Computed values

RPBE on rescaled r2SCAN geometries gives an isolated 1.02 nm thick (100) slab of scandium trialuminide (Al3Sc) (Pm-3m) (5 atomic layers thick, Al-terminated top and bottom, current in the [010] direction at 300 K) (remark: not checked against measurements) a ballistic conductance per unit width for a Fermi level shift of -0.2 eV of 7.44 G₀/nm, a ballistic conductance per unit width for a Fermi level shift of -0.1 eV of 6.51 G₀/nm, a ballistic conductance per unit width for a Fermi level shift of +0.1 eV of 8.28 G₀/nm and a ballistic conductance per unit width for a Fermi level shift of +0.2 eV of 8.61 G₀/nm.
r2SCAN predicts that the 12 O atoms (those within 4 Å of the defect) at an O vacancy (charge 0; the missing O was bonded to 1 In, 1 Ga and 2 Zn; nearest metals In at 1.7 Å, Zn at 1.9 Å, Zn at 2.1 Å, Ga at 2.6 Å and In at 3.3 Å) in glassy InGaZnO4 (remark: not checked against measurements; a learned potential made the glass) has a mean O 1s binding energy shift in the initial-state approximation, relative to the same atoms without the defect of 0.04 eV.
rev-vdW-DF2 gives MoO(OH)Br2(a) → MoO2Br2(a) + H(a) on the Si-terminated (112) face of the tetragonal polymorph of MoSi2 (remark: this method missed its lab check; the surface itself rearranges; the saddle is mainly another motion than the bond's breaking; further bonds break past the saddle) a forward activation barrier from the adsorbed reactant of 1.12 eV.
r2SCAN+rVV10 predicts that monoclinic (P21/c) HfO2 with In on 12.5% of the cation sites and Nb on 12.5% of the cation sites (stress-free, one quasi-random Hf24In4Nb4O64 cell) (remark: not checked against measurements) has a ⟨ε∞⟩ of 4.79.